tetragonal SrSnO3 [I4/mcm] | r2SCAN | net magnetic moment μ 0.0 μ_B/atom
TiCu3 [Pmmn, orthorhombic] | r2SCAN | ρ 7.86 g/cc | decomposition energy ΔEd (compound minus competing phases) 7 meV/atom | atomisation energy per atom 4.19 eV/atom | Fermi-level density of states 0.64 per eV per atom
Cd4TeSeS2 [I-42m] | r²SCAN+rVV10 | shear modulus 15 GPa | tensile modulus 40 GPa
double perovskite La2MnTiO6 | r²SCAN+U | ρ 6.19 g/cc | decomposition energy ΔEd (compound minus competing phases) -24 meV/atom
BaAl4Se7 [Pc, monoclinic] | the RPA on formation and cohesion (on r²SCAN's orbitals) | RPA atomization energy per atom 3.96 eV/atom | formation energy in the random phase approximation -1.36 eV/atom
CsBaPO4 [P21/m, monoclinic], (10-1)-oriented surface | r2SCAN | E_surf 0.3 J/m2
MnPdGe [P-62m, hexagonal] | r2SCAN | ρ 8.38 g/cc | decomposition energy ΔEd (compound minus competing phases) -26 meV/atom | atomisation energy per atom 4.14 eV/atom | Fermi-level density of states 0.41 per eV per atom
GeSb2Te4 [R3m, rhombohedral] | r²SCAN+D4 | ρ 6.22 g/cc | decomposition energy ΔEd (compound minus competing phases) 18 meV/atom; vs expt.: GeSb2Te4 (stable, layered, R-3m): density = 6.467 g/cm³ (calculated from lattice parameters)
SrCaAl2Si2N6 [P1, triclinic] | diffusion Monte Carlo on cohesion (with LDA's fixed nodes) | cohesive energy E_coh from diffusion quantum Monte Carlo 5.52 eV/atom
Hg2CdZnS4 [I-42m, tetragonal] | r²SCAN+rVV10 | formation energy -0.5 eV/atom
Tb4Mg3Co2 [P2/m, monoclinic] | r2SCAN | volume per atom 24 Å3/atom
βII-Li2MnSiO4 | the RPA on formation and cohesion (on r²SCAN's orbitals) | RPA atomization energy per atom 5.06 eV/atom